{"compound": "reaction 1/2 [Cu(iPr-amd)]2(g) + 1/4 O2(g) → Cu(s) + CH3CH(CH3)NC(CH3)NC(CH3)CH3(g) + 1/2 H2O(g)", "system": "iPr-amd: N,N'-diisopropylacetamidinate", "method": "ωB97M-V with measured sublimation enthalpies", "remark": "this method missed its lab check", "reaction enthalpy at 298 K [eV]": -0.75}
{"compound": "reaction Rh(EtCp)(chd)(g) + 7/2 N2H4(g) → Rh(s) + C6H6(g) + 7 HCN(g) + 9 H2(g)", "system": "chd: 1,3-cyclohexadiene", "method": "CCSD(T) with measured sublimation enthalpies", "reaction enthalpy at 298 K [eV]": 5.04}
{"compound": "TiF4 + 16/3 SiH4 → TiSi2 + 1/3 SiHF3 + 3 SiH3F + 6 H2, with TiSi2 solid and all other species gaseous", "method": "ωB97M(2) with measured sublimation enthalpies and rev-vdW-DF2's formation energy of the solid", "remark": "the same calculation in ωB97M-V missed its lab check", "reaction enthalpy at 298 K [eV]": -1.66}